Computed values

* TbZrSb (I4/mmm): r2SCAN+rVV10 permittivity at 633 nm (ε1) 3.2, permittivity at 633 nm (ε2) 14